PBE0-D3(BJ)//ωB97X-D3(BJ) predicts that gaseous SiHI2 (name: diiodosilyl radical) has an adiabatic ionisation potential (AIP) of 7.45 eV.
LAK on r2SCAN geometries predicts that an O atom (bonded to 3 Zn; to 4 Zn without the defect; 2.41 Å from the defect) at an O vacancy holding one H (charge +1; as H on metal; the missing O was bonded to 2 Ga and 1 Zn; nearest metals Ga at 1.7 Å, Zn at 2.9 Å, Ga at 3.0 Å, Zn at 3.4 Å and Zn at 3.4 Å) in amorphous oxide of Ga and Zn in the atomic ratio 1:2 (remark: such values missed their lab check; a learned potential made the glass) has a C_Q(¹⁷O) of 3.11 MHz.
RPBE//rev-vdW-DF2 predicts that CH adsorbed on Rh(111) precovered with 4.0 N per nm² (1.01 nm² cell) (remark: the same calculation in rev-vdW-DF2 missed its lab check on clean surfaces) has a formation energy relative to CH$_4$(g) and H$_2$(g) of 1.29 eV and a coverage-induced change in adsorption energy from the clean surface (positive if weaker) of 0.27 eV.
rev-vdW-DF2 on r2SCAN+rVV10 geometries predicts that the reaction Si-O + H2 → Si-H + H-O of one molecule with one Si-O bond in SiO$_2$ with an amorphous structure (one site chosen for a low-lying TS, d(Si–O) = 1.65 Å, ∠Si–O–Si = 157°, 4 O on the attacked Si, 2 Si on the leaving O) (remark: the same calculation in r2SCAN+rVV10 missed its lab check on reaction energies; a learned potential made the glass) has a reaction energy relative to the gas-phase molecule and the pristine glass (negative = exothermic) of 0.31 eV.
DFT (LDA) predicts that perovskite SrTiO$_3$:Ba (1 Ba_Sr per 8 f.u.) (stress-free, space group P1, pseudocubic axes a ≤ b ≤ c, single domain at 0 K and fixed strain) (remark: the same calculation in r2SCAN+rVV10 missed its lab check; a very soft mode makes the permittivity uncertain along one axis; functionals disagree over twofold along one direction; functionals disagree on how polar it is; the cell is polar, so this may be a frozen ferroelectric's response; omits the quantum motion that keeps real SrTiO3 non-polar) has a mean zero-frequency dielectric permittivity ε(0) of 1240, a static dielectric constant along a of 1310, a b-axis static dielectric constant of 1140 and a c-axis static dielectric constant of 1260.
DFT-r2SCAN gives sphalerite-type AlN with Zr occupying 6.25% of the cation sublattice and compensating vacancies occupying 2.08% of it (zero pressure, one Al$_{44}$Zr$_3$N$_{48}$ SQS) (remark: not checked against measurements) an a-axis lattice parameter of 4.412 Å.
r2SCAN+rVV10 predicts that a silicon dangling bond back-bonded to three silicon atoms near the interface of Si$_2$N$_2$O with Si(001) (1.0 Å into the Si from interface 2, total charge 0, reaction: Si-H + H2O → Si-OH + H2) (remark: one path at one site in one model; the bonds that change differ from those named; not checked against measurements) has a reactant-state energy measured from the neutral passivated site and a gas-phase H$_2$O molecule at infinite separation of 0.09 eV, a transition-state energy relative to the isolated neutral passivated site and gas-phase H$_2$O of 1.36 eV and an E$_{FS}$ relative to isolated neutral passivated site + H$_2$O(g) of 0.15 eV.
ωB97X-D3(BJ) gives gaseous GeCl(NH2) (name: amidochlorogermanium) a net Hirshfeld charge on the Ge atom of 0.31 e, a net Hirshfeld charge on the Cl atom of -0.23 e and a Hirshfeld charge on the NH2 ligand of -0.08 e.
RPBE on rescaled rev-vdW-DF2 geometries predicts that a single In-for-Mo substitution 0.6 Å under the terminating Si plane of Mo$_3$Si(110) (remark: the same calculation in rev-vdW-DF2 missed its lab check on pure metals) has an energy change on replacing one molybdenum atom with indium drawn from gaseous InH$_3$ less 3/2 H$_2$, the removed atom going to solid molybdenum of -0.84 eV and an energy of segregation from the corresponding site 4.1 Å deep to this site (negative if favorable) of -2.07 eV.
rev-vdW-DF2 predicts that the reaction RuCp2* → Ru(Cp)* + (Cp)* on Ru(0001) precovered with 3.8 NH per nm² (1.59 nm² cell) (remark: this method missed its lab check on clean surfaces' barriers; the saddle is mainly another motion than the bond's breaking; it binds differently on the clean surface; the clean surface's value is doubtful) has a transition-state energy relative to that on the clean surface, both referenced to the gas phase of 0.63 eV.
r2SCAN+rVV10 gives Zn/Zr co-substituted wurtzite GaN with cation-site fractions of 16.7% Zn and 16.7% Zr (zero pressure, one Ga$_{32}$Zn$_8$Zr$_8$N$_{48}$ SQS) a mean Z* of Ga normal to the c axis of 2.72 e, a mean c-axis Born effective charge of Ga of 2.83 e, a mean Z* of Zn normal to the c axis of 1.92 e, a mean c-axis Born effective charge of Zn of 2.04 e, a mean Z* of Zr normal to the c axis of 3.92 e and a mean c-axis Born effective charge of Zr of 4.38 e.
r2SCAN+rVV10 predicts that an N atom (in C8H25N4Sn; bonded to 2 C and Sn) of reacted Sn(NMe2)4 (turned into C8H25N4Sn (with H from the slab, on Hf and O)) on amorphous HfO$_2$ with 6.7 OH groups/nm² (surface coverage 0.84 nm⁻²) (remark: one small patch, and a learned potential made the glass; other products may be lower) has a nitrogen–carbon bond length of 1.44 Å, a nitrogen–tin bond length of 2.07 Å and a z coordinate relative to the highest non-hydrogen atom of the slab without adsorbate of 2.2 Å.
PBE0-D3(BJ) gives the gas-phase reaction TeMe(NEtMe) → TeMe + NEtMe (remark: not checked against measurements; spin-orbit coupling is treated only roughly) a BDE at 298 K of 160.3 kJ mol⁻¹ and a reaction entropy at 298 K and 1 bar of 174 J/(mol K).
r2SCAN+rVV10 predicts that a free-standing (111) film of 8 cation layers cut from non-polar orthorhombic (Pbcn) ZrO2 (indexed on a 5.0 × 5.6 × 5.2 Å cell, bare) (remark: not checked against measurements; the Pbcn crystal isn't quite a minimum; it may have no barrier to the lower form; only metastable) has an in-plane surface stress τ in the direction of the 7.22 Å cell vector (positive in tension) of 2.10 N/m, an in-plane surface stress normal to the 7.22 Å lattice vector (positive = tensile) of 1.60 N/m and an absolute shear surface stress along the 7.22 Å lattice vector of 0.28 N/m.
rev-vdW-DF2 gives SiCl3 adsorbed on Mo(110) (remark: some starts fell apart, so it may be short-lived) a net charge of the adsorbed species by Bader analysis of -0.64 e, a ΔΦ$_{ads}$ at an area of 1.12 nm² per adsorbate of 0.15 eV and a highest unscaled harmonic adsorbate frequency ω$_{max}$ of 506 cm⁻¹.
r2SCAN on r2SCAN+rVV10 geometries predicts that a bare (110)-oriented surface of rutile-structured TiO$_2$ has an out-of-plane electronic dielectric constant at the center of a thin slab of 6.1.